r2SCAN gives Ta<sub>3</sub>VCr<sub>7</sub>Al in P3m1 an optical dielectric constant (real part, 633 nm) of 7.3 and an imaginary permittivity ε″ at 633 nm of 34.